Calculated properties

Calculations on a neutral Al vacancy in In2Al2NP3 in Pmm2 (32-atom cell) with DFT (PBEsol) (remark: doubtful) yield a net μ_spin per cell of 0.942 Bohr magnetons.
Calculations on monoclinic Al11RhO18 (aluminum rhodium oxide) in Cm (two dopants in close proximity) with hybrid DFT (HSE06) yield a calculated largest spacing between adjacent energy levels near the Fermi level of 4.442 eV, a calculated energy gap between occupied and unoccupied states of 4.442 eV and a pair interaction energy (negative = attractive) of 0.116 eV.